Computed values

[r2SCAN meta-GGA] orthorhombic Hf1 In1 (space group Cmcm, #63), (111) face: workfunction = 4.34 eV
[r2SCAN meta-GGA] orthorhombic Cu2 Ni1 Si1 (space group Cmce, #64), (210) face, NM calculation: workfunction = 4.91 eV
[r²SCAN+D4] trigonal S6 Sc2 Ta1 (space group P-31m, #162), (001) face: workfunction = 6.85 eV
[r2SCAN meta-GGA] tetragonal Ag1 In2 Th4 Zr1 (space group I4/mcm, #140), (100) face: workfunction = 3.13 eV
[r2SCAN meta-GGA] cubic Hf3 Ru4 Ta1 (space group Im-3m, #229), (100) face: workfunction = 3.55 eV
[r²SCAN+rVV10] trigonal S7 Sc6 (space group P-3, #147), (0001) face: workfunction = 4.31 eV
[r2SCAN meta-GGA] Ni4Ge3Si (space group P21/m), (210) surface, no spin: workfunction = 5.01 eV
[r2SCAN meta-GGA] tetragonal Pd1 Y2 (space group I4/mmm, #139), (107) face: workfunction = 3.07 eV
[r2SCAN meta-GGA] monoclinic Ba16 Ga6 O1 (space group C2, #5), (301) face: workfunction = 2.32 eV
[r2SCAN meta-GGA] ScPd5Sn (space group P4/mmm), (112) surface: workfunction = 4.58 eV
[r2SCAN meta-GGA] monoclinic B4 Be1 W4 (space group C2/m, #12), (112) face: workfunction = 4.79 eV
[r2SCAN meta-GGA] orthorhombic Au7 Hf2 Y1 (space group Pmmn, #59), (031) face: workfunction = 4.68 eV
[r2SCAN meta-GGA] TaWN (space group P4/nmm), (001) surface: workfunction = 2.60 eV
[r2SCAN meta-GGA] Pr2Ru3Ge5 (space group P4/mnc), (001) surface: workfunction = 3.88 eV
[r2SCAN meta-GGA] trigonal Al4 Au3 Pd3 Zn2 (space group P-3m1, #164), (01-13) face: workfunction = 4.65 eV
[r2SCAN meta-GGA] orthorhombic La1 S4 Sc2 (space group Cmcm, #63), (130) face: workfunction = 2.86 eV
[r2SCAN meta-GGA] CrB-type MnB, (010) face: workfunction = 3.66 eV
[r2SCAN meta-GGA] orthorhombic Hf3 Ni1 Pt2 (space group Cmcm, #63), (010) face, NM calculation: workfunction = 4.05 eV
[r2SCAN meta-GGA] orthorhombic N4 Ti6 Zn1 (space group Cmcm, #63), (130) face: workfunction = 3.50 eV
[r2SCAN meta-GGA] alpha-ThSi2-type LaSi2 (space group I41/amd), (110) surface: workfunction = 3.55 eV
[r2SCAN meta-GGA] hexagonal Nb1 Pd3 (space group P63/mmc, #194), (10-10) face: workfunction = 4.75 eV
[r2SCAN meta-GGA] hexagonal N1 Ti3 (space group P63/mmc, #194), (10-13) face: workfunction = 4.12 eV
[r2SCAN meta-GGA] L12 Fe3Al, (110) face: workfunction = 4.17 eV
[r2SCAN meta-GGA] hexagonal Al1 B3 Sb1 Ti3 (space group P-6m2, #187), (0001) face: workfunction = 4.50 eV
[r2SCAN meta-GGA] orthorhombic Co1 Fe1 Hf1 (space group Imma, #74), (211) face: workfunction = 4.03 eV
[r2SCAN meta-GGA] rhombohedral C3 Ta2 W1 (space group R-3m, #166), (01-12) face: workfunction = 3.88 eV
[r2SCAN meta-GGA] trigonal N3 Sr1 Zr2 (space group P-3m1, #164), (01-13) face: workfunction = 2.45 eV
[r2SCAN meta-GGA] orthorhombic Ni1 Pt3 Si1 (space group Pmma, #51), (012) face: workfunction = 5.32 eV
[r2SCAN meta-GGA] Pt5In3 (space group Cmmm), (130) surface: workfunction = 4.53 eV
[DFT-LDA] rhombohedral Ag1 Bi2 Te4 (space group R-3m, #166), (0001) face: workfunction = 5.23 eV
[r2SCAN meta-GGA] Ta2Mo16H3Te24 (space group P-1), (001) surface: workfunction = 5.01 eV
[r2SCAN meta-GGA] Ni2PdPt2 (space group R-3m), (0001) surface: workfunction = 5.06 eV